DFT results

compound; system; method; net unpaired spin inside the atomic Voronoi polyhedron [electrons]; Ns↑ − Ns↓ in the atom's PAW sphere [electrons]; p contribution to the site's PAW-sphere spin magnetisation [electrons]; atomic d spin population ρd (PAW sphere) [electrons]; Nf↑ − Nf↓ in the atom's PAW sphere [electrons]
C-type yttrium sesquioxide; nearest-neighbor N_O–Va_O pair, charge 0, spin 1/2, about C1 symmetry, nucleus: Y with 5 O at 2.18 to 2.27 Å, 4.21 Å from the atom with the most spin; HSE06; 0.200; 0.011; 0.040; 0.040; 0.003